First-principles data

According to r²SCAN, AgBi$_{3}$Ta$_{12}$O$_{36}$ (P1) has a largest atomic magnetic moment of 0.61 μB and a μ$_{0M}$ of 0.00 T.